Calculated properties

rev-vdW-DF2 run on TaWS3Te in P3m1, neutral Te vacancy, 24-atom cell, μi = μi(pure element) (remark: doubtful: the cell isn't fully relaxed) finished: ΔEf = 2.06 eV
PET-OMAD-S (machine-learned potential) run on NbSiC2 in P3m1, neutral C vacancy (next to 4 Nb), 32-atom cell, from the pure elements finished: ΔEf = 0.63 eV
DFT-PBEsol run on alpha-Ta2C in P-3m1, neutral C vacancy, 27-atom cell, C-rich finished: ΔEf = 3.10 eV
r2SCAN+SOC run on 6R-tantalum disulfide, neutral interstitial H, supercell size: 24 atoms, chemical potential limit: Ta-rich (remark: doubtful: it includes the strain energy of another functional's geometry) finished: ΔEf = -0.46 eV
DFT-r2SCAN run on ThPt2Si2 in Immm, neutral Pt vacancy, referenced to the elemental phases, 25 atoms per supercell, biaxial ε∥ = -1.2% in (100) (remark: doubtful: it includes the strain energy of another functional's geometry) finished: ΔEf = 1.26 eV
PET-OMat-S (machine-learned potential) run on NbWMo2S8 in P3m1, neutral S vacancy (site 6 of 8), 36-atom cell, from the pure elements (remark: doubtful: it includes the strain energy of another functional's geometry) finished: ΔEf = 2.74 eV
DFT-PBE run on nickel oxide in R-3m, neutral native O interstitial, supercell size: 28 atoms, chemical potential limit: Ni-rich finished: ΔEf = 3.04 eV
PET-OMat-S (machine-learned potential) run on fluorite-type platinum dialuminide in Fm-3m, neutral Al vacancy, supercell size: 24 atoms, chemical potential limit: Al-rich finished: ΔEf = 2.19 eV
DFT-PBEsol run on Be4NiSi in F-43m, neutral Be vacancy, 24-atom cell, from the pure elements finished: ΔEf = 0.15 eV
PBE+D3(BJ) run on InGa3SeS3 in P3m1, neutral Se vacancy, 32-atom cell, μi = μi(pure element) (remark: doubtful) finished: ΔEf = 2.64 eV
DFT-PBE run on Li2RhPtGa4 in R-3m, neutral Li vacancy, 32-atom cell, μi = μi(pure element) finished: ΔEf = 0.61 eV
optB88-vdW run on In2GaAlAs4 in R3m, neutral Al antisite on the As site (next to 1 Ga and 3 In), 32-atom cell, μi = μi(pure element) (remark: doubtful: it includes the strain energy of another functional's geometry) finished: ΔEf = 1.82 eV
DFT (LDA) run on Li3AlGa2S3Se3 in Cm, neutral native Al interstitial, 36-atom cell, μi = μi(pure element) (remark: doubtful: it includes the strain energy of another functional's geometry) finished: ΔEf = 0.02 eV
DFT-r2SCAN run on SiGe7 in R3m, neutral Ge vacancy (site 2 of 3), in-plane strain: +1.6% biaxial, plane: (111), cell size: 32 atoms, μ_Si at the Si-rich limit (remark: doubtful: it includes the strain energy of another functional's geometry) finished: ΔEf = 3.43 eV
SevenNet-0 (machine-learned potential) run on Y2GeSiO7 in Cm, neutral Ge antisite on the Si site, 55-atom cell, μi = μi(pure element) finished: ΔEf = 3.40 eV
PET-OMat-S+D3(BJ) (machine-learned potential) run on Sc6In2GaN9 in P-31m, neutral N vacancy (site 3 of 3), 36-atom cell, from the pure elements finished: ΔEf = 4.20 eV